rVV10 gives ReLi2Cl6 [R-3] (remark: not the ground state) an orientationally averaged effective hole mass (harmonic average) of 2.131 m₀, a Voigt–Reuss–Hill shear modulus of 11.52 GPa, a modulus of elasticity (Hill average) of 29.94 GPa, a stiffness matrix element C11 of 36.35 GPa, a stiffness matrix element C12 of 16.24 GPa and a stiffness matrix element C13 of 17.07 GPa.
PBEsol predicts that CdHgPBr [Pmm2] (remark: doubtful) has an orientationally averaged effective hole mass (harmonic average) of 0.456 m₀.
PBEsol gives Rb<sub>4</sub>ZrSe<sub>4</sub> [P-43m] (-1% equibiaxial strain in (110)) (remark: doubtful) an orientationally averaged effective hole mass (harmonic average) of 4.787 m₀.
r²SCAN gives a sheet of ZnTeMoO6 (on the lattice of CdTeMoO6) (remark: doubtful) an orientationally averaged effective hole mass (harmonic average) of 2.937 m₀.
r2SCAN+D3(BJ) predicts that W<sub>5</sub>S<sub>6</sub>Se<sub>4</sub> [Cm] (-1.6% equibiaxial strain in (001)) has an orientationally averaged effective hole mass (harmonic average) of 0.714 m₀, a strain energy E<sub>s</sub> of 4.462 meV per atom and an average in-plane stress (σ<sub>xx</sub> + σ<sub>yy</sub>)/2 (tensile > 0) of -2.414 GPa.
PBEsol predicts that Ge<sub>2</sub>SnSiO<sub>8</sub> [Pm] (+1% equibiaxial strain in (001)) has an orientationally averaged effective hole mass (harmonic average) of 1.356 m₀, a strain energy E<sub>s</sub> of 2.077 meV per atom and an average in-plane stress (σ<sub>xx</sub> + σ<sub>yy</sub>)/2 (tensile > 0) of 3.603 GPa.
BLYP predicts that TaVO<sub>5</sub> [Pm] has an orientationally averaged effective hole mass (harmonic average) of 1.957 m₀.
mBJ gives SSeTe₂Zn₄ [P3m1, no. 156] an orientationally averaged effective hole mass (harmonic average) of 0.403 m₀.